DFT results

Si-terminated bare CoSi2(111) surface (outermost trilayer Si-Co-Si), Br atom (bonded to Si and Co of the surface) of reacted TiBr4 (split into Br3Ti (on Co and Si) and Br (on Co and Si)), adsorbed at an areal density of 0.91/nm² | r²SCAN+rVV10 (remark: other products may be lower) | bond length Br-Si (to the surface): 2.29 Å | bond length Br-Co (to the surface): 2.54 Å | height above the adsorbate-free surface's top heavy atom: 1.9 Å